First-principles data

Formula; Space group; Case; Method; Strain energy [meV per atom]; Uniaxial stress (+ tensile, − compressive) [GPa]
Ga5AlN2P4; Cm; -3% uniaxial strain along [010], other dimensions held; PBEsol; 9.271; -5.973